Relaxed structures from a DFT study of an ordered monolayer of the phosphonic acid C8H19O3P (R-PO(OH)2 → RPO3H* + ½ H2, R = octyl) on bare tetragonal W2N(001), of the β-Mo2N type; 3.64 molecules per nm², 2 per cell

They can include metastable forms, forms that only their symmetry keeps from distorting, and reference structures, such as a clean host or a free molecule. Many lattices were held, and may come from another functional. Learned potentials proposed many of the starting structures, and made any amorphous part.

A slab (16 C, 36 H, 12 N, 6 O, 2 P and 24 W atoms), relaxed in rev-vdW-DF2 with the first 18 atoms held:
96
Lattice="-3.0256 9.0769 0 -6.0513 0 0 0 0 42" pbc="T T F"
W -3.026 0 1
W -6.051 3.026 1
W -3.026 6.051 1
N -1.513 1.513 1.143
N -4.538 4.538 1.143
N -7.564 7.564 1.143
W 0 0 1.286
W -3.026 3.026 1.286
W -6.051 6.051 1.286
W -4.538 1.513 2.96
W -1.513 4.538 2.96
W -4.538 7.564 2.96
N -3.026 0 3.103
N -6.051 3.026 3.103
N -3.026 6.051 3.103
W -1.513 1.513 3.246
W -4.538 4.538 3.246
W -7.564 7.564 3.246
W -0.01 0.01 5.146
N -4.543 1.512 5.071
N -7.552 4.522 5.068
W -6.045 6.044 5.125
N -4.551 7.57 5.061
W -3.016 3.02 5.161
W -3.043 6.042 5.348
W -2.976 0.033 5.371
W -6.056 3.018 5.378
W -4.601 4.508 6.977
W -7.519 7.575 6.952
W -1.514 1.515 7.056
W -1.588 4.628 7.143
W -4.436 7.5 7.147
W -4.48 1.502 7.16
N -6.03 0.019 7.291
N -3.038 3.073 7.335
N -6.024 6.054 7.297
O -1.636 1.436 9.175
O -2.193 5.177 9.185
O -7.564 7.592 9.24
O -4.207 1.103 9.316
O -4.046 7.076 9.261
H -7.607 8.607 9.428
P -2.682 6.55 9.701
P -2.9 1.589 10.018
H -2.742 3.815 9.952
O -3.085 3.074 10.545
H -6.785 5.317 11.203
H -5.805 8.658 11.254
C -2.685 0.646 11.532
H -0.527 0.586 11.489
C -2.608 6.386 11.49
H -3.359 5.609 11.731
C -7.259 5.957 11.969
H -2.949 7.32 11.962
H -6.616 6.85 12.06
H -3.516 0.899 12.215
C -1.321 0.893 12.195
H -1.173 1.975 12.366
H -5.384 4.206 12.931
H -1.839 4.287 13.186
C -7.27 5.198 13.296
H -8.162 8.745 13.319
H -4.556 8.165 13.373
C -1.188 0.133 13.517
C -5.856 4.812 13.731
H -5.24 5.73 13.819
C -5.816 0.108 14.075
H -7.752 5.807 14.085
H -5.455 1.142 14.236
H -1.876 0.569 14.266
H -3.896 3.074 14.678
H -6.399 3.121 14.97
H -6.707 7.676 15.033
C -5.795 4.046 15.052
H -3.15 7.394 15.228
C -8.723 8.384 15.372
C -4.367 3.692 15.469
H -3.762 4.619 15.523
H -6.271 4.647 15.849
C -7.282 8.177 15.836
H -3.77 0.082 15.987
H -3.252 8.883 16.171
H -2.355 1.995 16.431
H -4.886 2.033 16.756
C -4.28 2.957 16.807
H -5.142 6.627 16.781
H -7.668 6.377 16.967
C -7.172 7.355 17.121
C -2.843 2.617 17.202
H -2.237 3.531 17.313
H -4.744 3.581 17.593
C -5.726 7.138 17.565
H -5.228 8.1 17.77
H -7.739 7.858 17.926
H -2.799 2.067 18.155
H -5.666 6.528 18.48

A slab (16 C, 36 H, 12 N, 6 O, 2 P and 24 W atoms), relaxed in rev-vdW-DF2 with the first 18 atoms held:
96
Lattice="-3.0256 9.0769 0 -6.0513 0 0 0 0 42" pbc="T T F"
W -3.026 0 1
W -6.051 3.026 1
W -3.026 6.051 1
N -1.513 1.513 1.143
N -4.538 4.538 1.143
N -7.564 7.564 1.143
W 0 0 1.286
W -3.026 3.026 1.286
W -6.051 6.051 1.286
W -4.538 1.513 2.96
W -1.513 4.538 2.96
W -4.538 7.564 2.96
N -3.026 0 3.103
N -6.051 3.026 3.103
N -3.026 6.051 3.103
W -1.513 1.513 3.246
W -4.538 4.538 3.246
W -7.564 7.564 3.246
N -4.542 1.516 5.049
W -0.008 0.006 5.122
W -3.025 3.031 5.149
N -7.554 4.533 5.079
W -6.036 6.043 5.136
N -4.551 7.574 5.064
W -2.984 0.042 5.361
W -6.077 3.018 5.385
W -3.042 6.041 5.356
W -1.518 1.501 7.007
W -4.588 4.486 7.036
W -7.514 7.591 6.956
W -4.535 1.526 7.137
W -1.62 4.631 7.161
W -4.452 7.521 7.153
N -6.043 0.02 7.282
N -2.994 3.007 7.32
N -6.037 6.056 7.283
O -4.709 4.231 9.177
O -3.984 7.028 9.188
O -7.557 7.677 9.242
O -4.727 1.613 9.266
O -1.994 5.216 9.304
H -7.797 8.627 9.427
P -2.635 6.55 9.717
P -4.968 2.961 9.98
H -6.991 3.759 10.061
O -6.488 3.022 10.503
H -2.953 3.357 11.077
H -3.367 0.85 11.246
C -3.905 2.934 11.442
C -2.727 6.736 11.504
H -6.592 6.755 11.615
H -3.184 7.734 11.633
H -3.483 6.013 11.858
C -3.641 1.551 12.055
H -4.309 3.64 12.188
H -7.284 4.453 12.334
C -7.458 6.616 12.29
H -4.565 1.156 12.521
H -1.596 1.968 12.57
H -5.062 8.564 12.898
C -7.316 5.295 13.045
H -7.413 7.445 13.016
C -2.502 1.591 13.079
H -5.176 5.465 13.314
C -2.201 0.228 13.705
H -2.163 5.139 13.674
H -2.738 2.321 13.878
H -5.804 3.114 13.931
C -6.073 5.261 13.933
H -6.148 0.565 14.072
H -6.114 8.951 14.265
H -3.598 7.193 14.526
C -0.991 0.241 14.641
C -5.893 3.935 14.668
H -6.122 6.087 14.667
H -3.774 4.176 15.032
H -6.81 3.715 15.249
C -3.732 7.969 15.305
H -1.142 1.007 15.424
H -4.38 1.781 15.531
C -4.687 3.916 15.605
H -7.672 8.297 15.625
H -4.617 7.656 15.893
H -2.073 5.846 16.129
C -8.554 7.986 16.216
C -4.478 2.57 16.299
H -4.8 4.712 16.366
H -2.337 2.789 16.657
H -5.384 2.316 16.879
C -2.222 6.639 16.881
H -8.686 8.763 16.991
C -3.257 2.549 17.217
H -3.063 6.329 17.522
H -7.37 6.678 17.511
H -3.115 1.56 17.682
H -3.352 3.29 18.026

A slab (16 C, 36 H, 12 N, 6 O, 2 P and 24 W atoms), relaxed in rev-vdW-DF2 with the first 18 atoms held:
96
Lattice="-3.0256 9.0769 0 -6.0513 0 0 0 0 42" pbc="T T F"
W -3.026 0 1
W -6.051 3.026 1
W -3.026 6.051 1
N -1.513 1.513 1.143
N -4.538 4.538 1.143
N -7.564 7.564 1.143
W 0 0 1.286
W -3.026 3.026 1.286
W -6.051 6.051 1.286
W -4.538 1.513 2.96
W -1.513 4.538 2.96
W -4.538 7.564 2.96
N -3.026 0 3.103
N -6.051 3.026 3.103
N -3.026 6.051 3.103
W -1.513 1.513 3.246
W -4.538 4.538 3.246
W -7.564 7.564 3.246
N -4.546 1.516 5.051
N -7.547 4.531 5.078
W -6.035 6.051 5.13
N -4.55 7.572 5.058
W -3.058 9.076 5.147
W -3.01 3.032 5.183
W -2.978 0.027 5.347
W -6.079 3.016 5.387
W -3.047 6.038 5.355
W -4.659 4.47 7.034
W -7.504 7.591 6.964
W -4.457 1.474 7.091
W -1.442 1.546 7.063
W -4.461 7.515 7.148
W -1.692 4.652 7.159
N -6.021 0.006 7.303
N -6.061 6.047 7.274
N -3.031 3.022 7.356
O -0.954 2.034 9.19
O -5.179 4.024 9.172
O -4.044 7.04 9.196
O -2.129 5.171 9.257
O -7.588 7.612 9.305
O -4.54 1.553 9.449
H -7.831 8.561 9.463
H -3.628 1.923 9.576
P -5.749 2.721 9.707
P -2.708 6.507 9.705
H -1.872 3.679 11.305
H -4.194 8.206 11.259
C -5.925 2.86 11.506
C -2.844 6.515 11.503
H -3.402 5.585 11.715
H -1.83 1.976 11.782
H -5.369 3.764 11.809
C -1.343 2.954 11.948
H -7.892 6.389 11.945
H -5.43 1.994 11.981
C -3.617 7.726 12.068
H -2.912 8.484 12.455
H -5.232 6.49 12.765
H -6.064 8.843 12.812
H -3.495 4.1 13.212
C -4.594 7.302 13.169
C -1.473 3.367 13.413
H -7.043 4.355 13.555
C -5.496 8.429 13.669
H -3.392 2.445 13.814
C -2.922 3.443 13.892
H -4.038 6.862 14.02
H -1.852 0.184 14.059
H -0.905 2.664 14.054
H -4.942 0.414 14.417
H -7.071 7.116 14.352
C -6.47 7.959 14.751
H -5.039 4.807 15.065
C -3.06 3.971 15.318
C -7.415 9.044 15.268
H -2.538 4.946 15.393
H -5.895 7.544 15.602
H -3.797 0.791 15.714
H -5.029 3.164 15.713
C -4.509 4.139 15.772
H -2.956 7.704 15.842
H -0.852 0.996 16.003
H -2.529 3.294 16.016
C -8.419 8.522 16.298
C -0.286 0.525 16.826
H -6.642 5.531 16.97
H -7.869 8.067 17.142
C -4.635 4.7 17.189
H -4.119 5.678 17.237
H -5.78 1.323 17.342
H -1.016 0.111 17.539
H -6.608 3.887 17.641
C -6.085 4.857 17.643
H -4.093 4.039 17.89
H -6.15 5.27 18.662

A slab (16 C, 36 H, 12 N, 6 O, 2 P and 24 W atoms), relaxed in rev-vdW-DF2 with the first 18 atoms held:
96
Lattice="-3.0256 9.0769 0 -6.0513 0 0 0 0 42" pbc="T T F"
W -3.026 0 1
W -6.051 3.026 1
W -3.026 6.051 1
N -1.513 1.513 1.143
N -4.538 4.538 1.143
N -7.564 7.564 1.143
W 0 0 1.286
W -3.026 3.026 1.286
W -6.051 6.051 1.286
W -4.538 1.513 2.96
W -1.513 4.538 2.96
W -4.538 7.564 2.96
N -3.026 0 3.103
N -6.051 3.026 3.103
N -3.026 6.051 3.103
W -1.513 1.513 3.246
W -4.538 4.538 3.246
W -7.564 7.564 3.246
N -4.543 7.573 5.044
W -0.021 0.007 5.102
N -4.543 1.509 5.066
N -7.556 4.531 5.09
W -6.024 6.048 5.126
W -3.029 3.007 5.174
W -3.015 0.018 5.379
W -6.044 3.012 5.389
W -3.042 6.059 5.36
W -7.601 7.554 6.973
W -1.458 1.528 7.069
W -4.542 4.56 7.068
W -1.569 4.579 7.1
W -4.556 7.535 7.143
W -4.485 1.539 7.178
N -6.084 6.057 7.277
N -9.059 9.059 7.253
N -3.003 3.047 7.362
O -4.708 1.566 9.217
O -1.24 1.678 9.165
O -4.531 4.753 9.226
H -7.106 6.162 9.289
O -4.507 7.323 9.259
P -6.029 1.376 9.994
P -4.996 6.016 9.957
H -3.638 8.343 10.04
O -6.582 6.061 10.14
O -3.086 8.991 10.594
H -6.096 3.467 11.039
C -5.95 2.447 11.432
H -3.787 2.5 11.54
H -2.792 4.747 11.518
H -2.375 6.462 11.619
C -4.508 6.047 11.687
C -3.058 5.696 12.018
H -0.772 2.207 12.064
H -4.778 7.055 12.057
C -4.638 2.337 12.228
H -5.192 5.337 12.183
H -4.429 0.175 12.262
C -4.465 1.014 12.977
H -4.618 3.161 12.965
H -2.316 1.074 13.223
H -1.501 3.906 13.305
C -2.862 5.55 13.533
H -5.36 0.838 13.608
H -6.75 5.458 13.588
C -3.218 0.973 13.858
C -7.612 4.838 13.898
H -3.706 4.969 13.953
H -2.907 6.546 14.015
H -6.173 7.891 13.978
H -3.213 1.841 14.548
C -6.147 8.757 14.669
H -3.997 8.725 14.911
H -6.369 2.657 15.044
H -5.349 4.078 15.313
H -7.05 8.663 15.305
C -7.476 4.483 15.379
C -4.902 8.666 15.549
C -6.276 3.577 15.656
H -2.349 3.972 15.715
H -4.896 6.512 15.716
H -7.397 5.404 15.985
H -1.835 0.471 16.22
C -4.846 7.389 16.389
H -2.68 7.343 16.636
H -5.043 1.317 16.77
H -3.984 2.721 17.044
H -5.747 7.336 17.028
C -6.115 3.184 17.124
C -3.591 7.3 17.257
C -4.93 2.246 17.355
H -0.995 2.7 17.475
H -5.995 4.098 17.736
H -3.558 6.362 17.833
H -3.544 8.138 17.972
H -4.83 1.965 18.415
